DFT results

Crystal & Case & Method & Remark & Smallest bonded O–Al distance [Å] & Longest O–Al bond [Å] & Surface–adsorbate O–Si bond length [Å] \\
\hline
chlorinated alpha-Al2O3 (0001) with 5.1 terminal Cl per nm² plus 5.1 bridging OH per nm² & surface O atom (bonded to 3 Al, and to Si of the adsorbate; 2.7 Å below the adsorbate-free surface's top heavy atom; one of 3 alike) beside the adsorbed product of the step O-H* + SiH3(NiPr2) → O-SiH3* + HNiPr2, surface coverage 0.73 nm⁻² & r²SCAN+rVV10 & the product may have lower forms & 1.87 & 2.01 & 1.87 \\